Calculated properties

We ran hybrid DFT (HSE06) on As1 Ge2 Mg2 Sb3 [C2, No. 5] and found that its computed band gap E_g is 1.00 eV.